- SiO2(101) (α-cristobalite, 4.9 single silanols/nm²), band of the antisymmetric Si-O stretch of O bonded to two Si (one mode per cell) at the reacting site before the step O-SiMe3* + InMe3 → O-InMe2* + SiMe4 (earlier: SiMe3(NMe2) binds at O-H and loses NMe2 as HNMe2), in-plane cell area of 1.6 nm²: r²SCAN+rVV10 average length of the stretching bonds 1.626 Å, interatomic force constant along the bond axis, from the Cartesian Hessian 25.6 eV/Å²
- bare amorphous InGaZnO4, band of the antisymmetric Al-C stretch of CH3 bonded to Al (mixed with the skeletal bend at Al bonded to two C and two O; one mode per cell) at the reacting site before the step AlMe2* → AlMe* + Me* (earlier: AlMe3 monomer dissociates at its bond to Me), 1.2 nm² cell: r²SCAN+rVV10 (remark: one small patch, and a learned potential made the glass) average length of the stretching bonds 1.971 Å, interatomic force constant along the bond axis, from the Cartesian Hessian 11.0 eV/Å², participation of the named motion in the band 46 %
- amorphous HfO2 with 6.7 OH per nm², band of the O-H stretch of hydrogen-bonded OH bonded to two Hf (one mode per cell) at the reacting site after the step O-H* + SiMe3(NMe2) → O-SiMe3* + HNMe2, 1.2 nm² cell: PBEsol (remark: one small patch, and a learned potential made the glass; the product may have lower forms) average length of the stretching bonds 1.000 Å
- H-terminated Si(100)-(2×1) (one H per dimer atom), band of the symmetric Ru-C stretch of CH bonded to two C and Ru (mixed with the motion of the slab's own bonds; one mode per cell) at the reacting site after the step Si-H* + Ru(EtCp)(dmpd) → Si-Ru(EtCp)* + Hdmpd (dmpd = 2,4-dimethylpentadienyl), in-plane cell area of 1.2 nm²: rev-vdW-DF2 (remark: the product may have lower forms) average length of the stretching bonds 2.145 Å
- β-Si3N4(0001) (NH2: 6.0 nm⁻², NH: 6.0 nm⁻²), band of the antisymmetric N-H stretch of weakly hydrogen-bonded NH2 bonded to Si (2 modes per cell) at the reacting site after the step Ru(dmbd)(CO)3 → Ru(dmbd)(CO)2* + CO (dmbd = 2,3-dimethylbutadiene), in-plane cell area of 1.5 nm²: rev-vdW-DF2 (remark: the product may have lower forms) average length of the stretching bonds 1.019 Å
- Ru(0001) with no preadsorbed species, band of the C-H stretch of CH bonded to two C and Ru (4 modes per cell) at the reacting site before the step C5H5* → C5H4* + H* (earlier: Cp is adsorbed alone), in-plane cell area of 1.0 nm²: rev-vdW-DF2 average length of the stretching bonds 1.093 Å